Within HSEsol, a S<sub>Cl</sub> center in cubic Rb<sub>2</sub>NbCl<sub>6</sub> (space group Fm-3m) (1 in 24) (remark: doubtful: the cells may be in different spin or electronic states, so their differences needn't come from the stated change) is found to have a density of states within about 0.4 eV of the Fermi level of 0.388 states/eV per atom.